Zr (P6₃/mmc), W substituting for Zr at the I2 intrinsic stacking fault on (0001) | DFT (r2SCAN) | d_min(W–X) at the site nearest the fault plane, X = any neighboring atom 3.078 angstrom | dNN(W) far from the fault 3.023 angstrom | V_rel (far from the fault) -10.0 Å^3
Mo (Im3̄m), tungsten replacing molybdenum at the pure screw (1/2)⟨111⟩ dislocation, Burgers vector b = 1/2⟨111⟩, ξ = ⟨111⟩, linear defect density of 1 per 8.1 Å | DFT-PBEsol | nearest-neighbor distance of W in the bulk 2.71 angstrom | Löwdin partial charge of W in bulk material 0.13 e
Ru (P6₃/mmc), tungsten solute on a ruthenium site at an edge ⟨a⟩ dislocation on the basal plane, Burgers vector b = 1/3⟨11-20⟩, dislocation line ∥ ⟨1-100⟩, glide plane (0001), defect spacing along the line 9.3 Å | DFT-PBEsol | nearest-neighbor distance of W at the dislocation core 2.53 angstrom | q_Löwdin(W) at the dislocation core 0.25 e | distance from the dislocation core center to the most stable site 1.8 angstrom | Voronoi excess volume of its most favourable core site before segregation 8.9 %
RuAl (Pm3̄m), W_Ru at the (110) APB, fault vector 1/2[11̄1], slid laterally off the ideal configuration | DFT (r2SCAN) | d_min(W–X) at the site nearest the fault plane, X = any neighboring atom 2.599 angstrom | dNN(W) far from the fault 2.741 angstrom | V_rel (far from the fault) 4.4 Å^3
Rh (Fm3̄m), Rh-site W impurity at the edge dislocation (b = 1/2⟨110⟩), b = 1/2⟨110⟩, ξ ∥ ⟨112⟩, (111) glide plane, defect repeated periodically every 9.3 Å along the line | DFT-PBEsol | nearest-neighbor distance of W in the bulk 2.66 angstrom | Löwdin partial charge of W in bulk material 0.28 e
Ir (Fm3̄m), W solute substituting for Ir at the 60° dislocation with Burgers vector 1/2⟨110⟩, b = 1/2⟨110⟩, ξ ∥ ⟨110⟩, (111) glide plane, defect repeated periodically every 8.1 Å along the line | DFT-PBEsol | nearest-neighbor distance of W at the dislocation core 2.66 angstrom | q_Löwdin(W) at the dislocation core 0.22 e | distance from the dislocation core center to the most stable site 4.7 angstrom | Voronoi excess volume of its most favourable core site before segregation 4.3 %